Formula & Method & Remark & Result \\
\hline
Pb(001) on HfO2(100) (polar orthorhombic hafnia structure) & r2SCAN+rVV10 & this method failed a lab check: a work of adhesion's change between two substrates & work of separation 0.380 J/m²; work of adhesion (at most twice the metal's surface energy) 0.377 J/m²; contact angle 101 degrees \\
Fm-3m Ag(110) on R-3m RbSmS2(0001), fit 2 & r2SCAN+rVV10 & this method failed a lab check: work of separation & work of separation 0.310 J/m² \\
β-NaFeO2-structured LiGaO2(010) covered by Sb(0001) & r2SCAN+rVV10 & this method failed a lab check: a work of adhesion's change between two substrates & work of separation 0.440 J/m²; work of adhesion (at most twice the metal's surface energy) 0.436 J/m² \\
Pm-3m HfIr3(100) on Pnma Ba3GeO(010) & r2SCAN+rVV10 & this method failed a lab check: work of separation & work of separation 1.74 J/m² \\
P2_12_12_1 BeO2H2(011) covered by R-3m RbLaS2(10-14) & r2SCAN+rVV10 & - & work of separation 0.613 J/m²; shortest distance across 2.19 Å; interface dipole -0.133 eV \\
R-3m SrCN2(01-12) on P63/mmc WSe2(0001) & r2SCAN+rVV10 & - & work of separation 0.332 J/m²; shortest distance across 3.28 Å; interface dipole -0.173 eV \\
R-3m As(0001) covered by Pbcn W2C(111) & r2SCAN+rVV10 & - & work of separation 2.49 J/m²; shortest distance across 2.46 Å; contact potential 0.0163 eV \\
F-43m NdPdBi(110) covered by P6_3mc BeO(11-20) & r2SCAN+rVV10 & - & work of separation 0.660 J/m²; shortest distance across 2.59 Å; interface dipole -0.305 eV \\